First-principles data

With PBE+U, we obtain for La8Ni2V2O17 (C2) an average volume per atom of 13.8 Å³/atom.